{"formula": "Co4HfZrSi4", "sg": "C2/m", "case": "(010)-oriented surface, 3.7 Å thick", "xc": "PBE", "work function Φ [eV]": 4.66}
{"formula": "CoNiGeSi", "sg": "P2_1/m", "case": "(001)-oriented surface, 17.6 Å thick", "xc": "PBE", "work function Φ [eV]": 4.46}
{"formula": "Cu2As", "sg": "P4/nmm", "case": "(100) surface, 5.6 Å film", "xc": "PBE", "work function Φ [eV]": 4.73}
{"formula": "Ba2N", "sg": "R-3m", "case": "(11-20) surface, 8.1 Å film", "xc": "PBE", "work function Φ [eV]": 1.92}